compound, method, remark, energy of a surface-bond-breaking form relative to the ground-state intact form [eV]
"2-atom Sn cluster on H-terminated Ru(0001), H in fcc sites at full monolayer coverage", r2SCAN+rVV10, "this method missed its lab check; reactions weren't searched for, so a lower one may exist", 0.27
"a 6-atom Ta cluster on bare CoSi2(111), ending in a Si-Co-Si trilayer", r2SCAN+rVV10, "this method missed its lab check; reactions weren't searched for, so a lower one may exist", 0.05
6-atom W cluster on clean TiSi2(001) in the C54 structure, r2SCAN+rVV10, "the thin slab distorts; the surface is metastable, as it has a lower form; this method missed its lab check; reactions weren't searched for, so a lower one may exist", -3.33
Ti_3 cluster on 1L-MoSe2, r2SCAN+rVV10, "this method missed its lab check; reactions weren't searched for, so a lower one may exist", -3.09
"2-atom W cluster on the hydroxylated m-HfO2 (-111) surface, with terminal and bridging OH coverages of 2.3 and 2.3 nm⁻²", r2SCAN+rVV10, "this method missed its lab check; reactions weren't searched for, so a lower one may exist", -0.26
1T-HfS2-monolayer-supported Re5 cluster, r2SCAN+rVV10, "this method missed its lab check; reactions weren't searched for, so a lower one may exist", -3.01
a 2-atom Re cluster on monolayer WS2, r2SCAN+rVV10, "this method missed its lab check; reactions weren't searched for, so a lower one may exist", -2.89
3-atom nickel cluster supported on the bare (10-10) surface of wurtzite ZnO, r2SCAN+rVV10, "this method missed its lab check; reactions weren't searched for, so a lower one may exist", -0.38
"a 4-atom Nb cluster on bare cubic TaN(100), distorted", DFT (PBEsol), "a soft, vacancy-free slab, unlike the real crystal; the same calculation in r2SCAN+rVV10 missed its lab check; reactions weren't searched for, so a lower one may exist", -0.34
a 5-atom Mg cluster on α-cristobalite SiO2(101) with 2.4 OSiMe3 and 2.4 OH per nm², r2SCAN+rVV10, "this method missed its lab check; reactions weren't searched for, so a lower one may exist", -1.76